Simulation summary

Task: estimate the r2SCAN, intrinsic part, bands filled at 300 K result for tetragonal ditantalum boride in I4/mcm, #140.
Answer: σ_SH (r2SCAN, spin ∥ spin current) 16 ħ/e S/cm and r2SCAN SHC -839 ħ/e S/cm